When monoclinic Mn3NbO8 (Cc) is calculated with HSE06, the calculated min. direct gap is 2.35 eV. When IrClF4 (P21) is calculated with r²SCAN+rVV10 shifted to the HSE06 gap, the calculated energy difference ΔE (absorption onset minus band gap) is 0.11 eV, the photon energy at which the direct absorption coefficient reaches 10 μm⁻¹ is 2.01 eV, the 589 nm absorption coefficient due to k-conserving transitions is 18 per μm and the ideal solar cell efficiency η (thickness L = 0.5 μm, direct absorption) is 26.3 %. We ran r²SCAN+SOC on tetragonal VCrPd6 (P4/mmm) and found that its anisotropy constant K is 0.16 MJ/m³ and its E_MCA is 0.060 meV per magnetic atom. When spinel CdCr2S4 (Fd-3m) is calculated with r2SCAN, the depth of the opposite-spin VBM below the overall VBM is 0.12 eV and the energy of the other spin channel's band edge above the conduction band minimum is 0.26 eV. When monoclinic BaCa3Ni2 (C2/m) is calculated with r²SCAN+rVV10, the electron occupation of the 5p subshell per barium atom is 6.0, the occupied Ba 5p band center relative to the Fermi level is -13.93 eV, the electron occupation of the 3d subshell per nickel atom is 9.1 and the occupied Ni 3d band center relative to the Fermi level is -1.64 eV. When monoclinic FeInCrF6 (C2) is calculated with r²SCAN+U, the calculated density is 3.80 g/cm3. When monoclinic V2O4(OH) (C2/m) is calculated with r²SCAN+U, the electron DOS effective mass is 1.7 m_e, the effective density of states in the conduction band at 300 K is 5.8e+19 per cm³, the energy distance to the next-lowest conduction band with the same spin orientation is 0.19 eV, the ΔE from CBM to opposite-spin CBM is 0.84 eV, the valence-band hole effective mass is 2.7 m_e and the effective hole mass for density of states calculations is 2.1 m_e. We ran r2SCAN on orthorhombic Au8ZnIn2 (Immm) and found that its formation enthalpy is -0.14 eV/atom. When monoclinic BaGaAs2 (C2/c) is calculated with r²SCAN+rVV10, the formation enthalpy is -0.81 eV/atom. We ran r2SCAN on monoclinic HoWO4Cl (C2/m) and found that its W–O nearest-neighbor distance is 1.75 angstrom, its Ho–O nearest-neighbor distance is 2.26 angstrom and its Ho–Cl nearest-neighbor distance is 2.70 angstrom. We ran r²SCAN+rVV10 on monoclinic C22H18O8Zn (C2) and found that its C11 is 35.2 GPa, its C12 is 9.2 GPa, its C13 is 6.1 GPa, its C22 is 17.2 GPa, its C23 is 11.3 GPa and its C33 is 13.9 GPa. We ran r2SCAN on tetragonal LaY2AlN (P4/mmm) and found that its abs(CQ) for N is 0.694 MHz and its highest N NQR frequency is 0.520 MHz. When monoclinic Ni(HSeO3)2·4H2O (C2/c) is calculated with r²SCAN+U+rVV10 (remark: elastically unstable), the C46 is 5.4 GPa. We ran r²SCAN shifted to the HSE06 gap+SOC on Li2PbThBr8 (P-1) and found that its long-wavelength refractive index is 1.92, its ion-clamped dielectric constant is 3.70, its n(589 nm) is 1.99, its double refraction at long wavelengths is 0.088, its Δn(589 nm) is 0.107 and its Vd is 20. We ran r2SCAN on Ag2ZrAl (Fm-3m) and found that its average Bader volume of Ag is 21.8 Å³, its average Bader volume of Zr is 14.6 Å³ and its average Bader volume of Al is 13.7 Å³. When monoclinic SrTiOsO6 (C2) is calculated with r2SCAN, the paramagnetic Curie–Weiss temperature is 7.7 K.